Computed values

Formula & Symmetry & Theory & K0 [GPa] \\
\hline
Co₄MnGe₆ & I-42m & r2SCAN & 146 \\